First-principles data

unsupported 5-cation-layer (111) slab cleaved from ferroelectric o-HfO₂ (Pca21), polar direction [001], N substituting for lattice O (positive face) and adsorbed H⁺ (negative face), each at 1 per 45 Å² cell / r²SCAN+rVV10 (remark: not checked against measurements) / mean bond distance from O to its 2 nearest-neighbor cations at the surface the polarization points toward 2.01 Å / ⟨q_Bader⟩ of O_2c at the positive polar surface -1.29 e / mean bond distance from O to its 3 nearest-neighbor cations at the surface the polarization points toward 2.16 Å / ⟨q_Bader⟩ of O_3c at the positive polar surface -1.34 e / mean bond distance from O to its 4 nearest-neighbor cations at the surface the polarization points toward 2.15 Å / ⟨q_Bader⟩ of O_4c at the positive polar surface -1.34 e
O_i in a melt-quenched a-InGaZnO₄ model, dT/dt = -270 K/ps during the quench, at a site where it rests at charge 0 as a peroxide ion, with O bonded to Zn at 2.00 Å, In at 2.07 Å, Ga at 2.30 Å, and O bonded to Ga at 1.95 Å, In at 2.31 Å, In at 2.56 Å / HISS (remark: a learned potential made the glass; not checked against measurements, and a related check on crystals missed; a single hole may be bound too weakly; one site in one model; includes a lasting rearrangement of the glass) / charge-state transition level (−/2−) under the CBM 1.56 eV / charge-state transition level (−/2−) referenced to the VBM 1.95 eV
clean copper (111) surface, reaction C5H9O2* + H2 → tBuCOOH + H* at a full inhibitor layer of pivalic acid (bound by tBuCOOH → C5H9O2* + ½ H2; 3.4 per nm²), surface cell area 1.48 nm², p = 10 Pa / transition-state theory on r²SCAN+rVV10 (remark: this method missed its lab check on layers' densities and losses) / log10 of the desorption rate constant of the gaseous product in s⁻¹ at 250 °C 12.2 / log10 of the reactive sticking probability at 250 °C -7.3
F_1 on clean AlN(101̄0) / transition-state theory on HSE06//r²SCAN+rVV10 with r²SCAN+rVV10's prefactor (remark: the same calculation in r2SCAN+rVV10 missed its lab check on barriers) / per-path rate constant for hopping in the direction with the second-lowest barrier at 25 °C 2.6e-41 s⁻¹ / per-path rate constant for hopping in the direction with the second-lowest barrier at 100 °C 1.9e-30 s⁻¹ / per-path rate constant for hopping in the direction with the second-lowest barrier at 250 °C 4.5e-18 s⁻¹ / per-path rate constant for hopping in the direction with the second-lowest barrier at 400 °C 3.3e-11 s⁻¹
gamma-CuTi in P4/nmm, no. 129 / TASK (remark: not checked against measurements) / Sharvin conductance per unit area through the (001) plane 0.466 ×10¹⁵ S/m² / Sharvin conductance per unit area through the (100) plane 0.713 ×10¹⁵ S/m² / Sharvin conductance per unit area through the (110) plane 0.683 ×10¹⁵ S/m² / Sharvin conductance per unit area through the (101) plane 0.682 ×10¹⁵ S/m² / Sharvin conductance per unit area through the (111) plane 0.666 ×10¹⁵ S/m² / direction-averaged specific Sharvin conductance 0.642 ×10¹⁵ S/m²
amorphous SiO₂ with 4.1 OH per 100 Å² of surface, MoO2Cl2 adsorbed on a full inhibitor layer of trimethoxy(phenyl)silane (bound by SiPh(OMe)3 + H* → SiC8H11O2* + CH4O; 2.1 per nm²), surface cell area 1.45 nm², p = 10 Pa / transition-state theory on HSE06-D3(BJ)//r²SCAN+rVV10 (remark: not checked against measurements; one patch of a glass that a learned potential made; the slab has a lower form; with estimated vibrations) / log₁₀ of the equilibrium fractional surface coverage of the undissociated molecule at 400 °C, reactions excluded -8.8
amorphous CaMgSi₂O₆ with one added Zn atom, most stable site in each amorphous cell, cell-averaged / HSE06 on r²SCAN geometries (remark: not checked against measurements; a learned potential made the glass) / charge-state transition level (2+/0) referenced to the VBM 4.20 eV
Ir in Fm-3m, Fe on Ir's site at the intrinsic stacking fault on (111) / RPBE on r²SCAN geometries (remark: not checked against measurements) / segregation energy at the site closest to the fault plane (negative = bound) -0.234 eV
2-atom Ir cluster on TiN(111), with a full layer of O in the places of the next N, and H on one O in three, most favorable adsorption geometry found, cluster unreacted with the surface / r²SCAN+rVV10 (remark: this method missed its lab check; rests on an intact structure that is metastable against reacting with the surface; an idealized termination) / E_b/n relative to isolated adatoms (positive = attractive) 1.66 eV / adatom detachment energy (one atom, final state an isolated adatom) 3.32 eV / energy per atom above the bulk-metal reference 4.55 eV / E_b/n relative to isolated gas-phase atoms (positive = bound) 3.03 eV
the reaction Al(CH3)Cl* → AlCl* + CH3* on W(110) / harmonic transition-state theory on optB88-vdW//rev-vdW-DF2 (remark: the same calculation in rev-vdW-DF2 missed its lab check on barriers; a bond is so stretched that an adsorbate may be little more than its pieces; the barrier may be far too high, as the path may not begin at the reactant's lowest pose) / log10 of the rate constant of the forward reaction in s⁻¹ at 200 °C 6.4 / log10 of the rate constant of the forward reaction in s⁻¹ at 300 °C 7.4 / log10 of the rate constant of the forward reaction in s⁻¹ at 400 °C 8.2
t-zirconia, vanadium-for-Zr substitution / hybrid DFT (HSE06) (remark: not converged with the cell's size; less sure for a partly filled d or f shell; a charge may not be stable; the host's gap may be too narrow; this method missed its lab check) / charge-state transition level (2−/3−) referenced to the VBM 5.56 eV / charge-state transition level (2−/3−) under the CBM 0.18 eV
Ru(0001) with a single adatom, reaction Ru(CO)2* → Ru(CO)2(g) at the added Ru atom (originally bonded to 3 Ru), 1.57 nm² slab cell / r²SCAN+rVV10 (remark: not checked against measurements; a state may be metastable; its electronic state is in doubt) / etch product desorption energy 4.35 eV
otherwise H-passivated 4H-SiC(0001̄), reaction N2(g) → N2* (addition to dangling bonds; one N atom bonds to each site) at two neighbouring top atoms (bare C and bare C), in-plane supercell area 0.98 nm² / r²SCAN+rVV10 (remark: its electronic state is in doubt) / ΔE_ZPE of the intrinsic activation barrier (adsorbed state → TS) 0.00 eV / ZPE correction to the transition state energy, referenced to the separated reactants 0.01 eV
Cl/Mo(100) with 2.5 Cl atoms nm⁻² adsorbed on the originally clean surface, removal of one surface atom as Mo(g), 0.79 nm² slab cell / rev-vdW-DF2//r²SCAN+rVV10 (remark: not checked against measurements; an upper bound; r2SCAN+rVV10's magnetism here may be an artefact) / ΔE_removal at the most favorable site found, with any ligands drawn from the surface 7.12 eV
Ca and Ge co-doped wurtzite AlN (12.5% and 12.5% of cation sites, respectively), zero stress, one Al₃₆Ca₆Ge₆N₄₈ special quasirandom structure (SQS), single-domain / DFT (r2SCAN) (remark: the same calculation in r2SCAN+rVV10 missed its lab check) / d33 5.7 pm/V / d31 -2.4 pm/V / d15 -3.6 pm/V / piezoelectric strain coefficient d33,f of a laterally clamped film, along c 4.13 pm/V
wurtzite gallium nitride, Mn-for-Ga substitution (Mn_Ga), charge state -1, total spin 5/2, approximate point group C3v / PBEsol on HSE06 geometries / total spin population on the Ga atoms 0.18 electrons / total spin population on the Mn atoms 4.34 electrons / total spin population on the N atoms 0.48 electrons